Calculated properties

We ran RPBE//rev-vdW-DF2 on RuCp2 adsorbed on Ru(10-15) precovered with 8.9 CO per nm² (1.69 nm² cell) (remark: the same calculation in rev-vdW-DF2 missed its lab check on clean surfaces; an adsorbate's ring lies on the surface, and has nearly left its metal; an adsorbed state may be short-lived) and found that its ΔE_ads relative to the clean surface (positive = weaker adsorption) is 3.44 eV.
We ran RPBE//rev-vdW-DF2 on chd adsorbed on Ir(111) precovered with 1.9 (EtCp) per nm² (1.61 nm² cell, chd: 1,3-cyclohexadiene) (remark: the same calculation in rev-vdW-DF2 missed its lab check on clean surfaces; the clean surface's cell may differ in width) and found that its ΔE_ads relative to the clean surface (positive = weaker adsorption) is 0.48 eV.
When N2 on MeCp-covered Rh(111) (MeCp coverage 1.9 nm⁻²) (1.57 nm² cell) is calculated with RPBE//rev-vdW-DF2 (remark: the same calculation in rev-vdW-DF2 missed its lab check on clean surfaces; the clean surface's cell may differ in width), the ΔE_ads relative to the clean surface (positive = weaker adsorption) is 0.05 eV.
When MoH2Cp2 adsorbed on Mo(110) precovered with 4.6 H per nm² (1.75 nm² cell) is calculated with r2SCAN+rVV10//rev-vdW-DF2 (remark: the same calculation in rev-vdW-DF2 missed its lab check on clean surfaces; an adsorbate's ring lies on the surface, and has nearly left its metal; an adsorbed state may be short-lived; it may split as it lands), the ΔE_ads relative to the clean surface (positive = weaker adsorption) is 0.13 eV.
We ran RPBE//rev-vdW-DF2 on CH3* on acac-precovered CoSi(100) (mixed Co–Si termination, 2.6 acac ligands/nm²) (1.56 nm² cell, acac: acetylacetonate) (remark: the same calculation in rev-vdW-DF2 missed its lab check on clean surfaces; the clean surface's cell may differ in width) and found that its ΔE_ads relative to the clean surface (positive = weaker adsorption) is 0.93 eV.